DFT results

Within LAK on r²SCAN geometries, 3C-SiC (F-43m) with Sb on 3.12% of the C sites (1.5×10²¹ cm⁻³) (periodic array of neutral dopants, at the undoped r2SCAN lattice, no spin-orbit coupling) (remark: not checked against measurements) is found to have a mean energy of the Sb p level in the valence band (above the valence band edge) of -0.34 eV, a bottom of the Sb p level in the valence band (above the valence band edge) of -0.77 eV, a top of the Sb p level in the valence band (above the valence band edge) of -0.03 eV, a filling of the Sb p level in the valence band of 100 % and a share on Sb of the Sb p level in the valence band of 30 %.